Simulation summary

With DFT (PBEsol), we obtain for the AsAuCa(11$\bar{2}$0) surface (P6$_{3}$mc) (6.6 Å thick layer) a surface energy σ of 0.80 J m-2.

With optB88-vdW, we obtain for the (100) surface of ZrPd2Al5 (I4/mmm) (6.1 Å film) (remark: doubtful: it includes the strain energy of another functional's geometry) a surface energy σ of 1.71 J m-2.

Calculations on the GeHfV(001) surface (P4/nmm) (21.6 Å thick layer) with DFT (r2SCAN) yield a surface energy σ of 2.35 J m-2.

Calculations on the LiPdScSn(110) surface (F$\bar{4}$3m) (4.6 Å thick layer) with DFT (r2SCAN) yield a surface energy σ of 1.14 J m-2.